DFT-r2SCAN gives In3Pt2Y2 (No. 12) a number of 5p electrons per indium atom in filled states of 2.2 and a barycentre of the filled part of the In 5p band referenced to the Fermi energy of -3.16 eV.

DFT-r2SCAN gives Au6Zn8Ga (R-3) a number of 5d electrons per gold atom in filled states of 9.7, a barycentre of the filled part of the Au 5d band referenced to the Fermi energy of -5.20 eV, a number of 3d electrons per zinc atom in filled states of 10, a barycentre of the filled part of the Zn 3d band referenced to the Fermi energy of -7.47 eV, a number of 4s electrons per gallium atom in filled states of 1.5 and a barycentre of the filled part of the Ga 4s band referenced to the Fermi energy of -6.63 eV.

DFT-r2SCAN gives BaF3 (No. 11) a number of 5p electrons per barium atom in filled states of 5.9, a centre of gravity of the occupied Ba 5p states with respect to the top of the valence band of -8.20 eV, a number of 2p electrons per fluorine atom in filled states of 5.6 and a centre of gravity of the occupied F 2p states with respect to the top of the valence band of -1.19 eV.

DFT-r2SCAN gives ZrNiSi (Pnma) a number of 4d electrons per zirconium atom in filled states of 3.2, a barycentre of the filled part of the Zr 4d band referenced to the Fermi energy of -2.51 eV, a number of 3d electrons per nickel atom in filled states of 8.8, a barycentre of the filled part of the Ni 3d band referenced to the Fermi energy of -2.44 eV, a number of 3p electrons per silicon atom in filled states of 3.2 and a barycentre of the filled part of the Si 3p band referenced to the Fermi energy of -3.45 eV.